Computed values

r2SCAN meta-GGA predicts that a (100)-oriented surface of cubic NiAsSe (space group P2$_{1}$3) (top layer AsSe, then 2 Ni) has an outward relaxation of surface Se atoms relative to the slab center of 0.03 Å and an outward relaxation of surface As atoms relative to the slab center of -0.01 Å. r2SCAN meta-GGA predicts that a (001)-oriented surface of Hg-1212 (Ba$_{2}$CaCu$_{2}$HgO$_{6}$) (top layer O, then Ba, from the bulk band edges) has an ionization potential (IP) of 2.9 eV. HSE06 hybrid DFT predicts that USe₂Cl₂ (space group C2/m) has a calculated bandgap in the monolayer limit of 2.43 eV. r2SCAN meta-GGA gives a (101)-oriented surface of tetragonal Ba$_{2}$Cu$_{2}$CoO$_{2}$S$_{2}$ (space group I4/mmm) (top layer a half layer of Ba, then Cu, from the bulk band edges) an EA of 2.6 eV.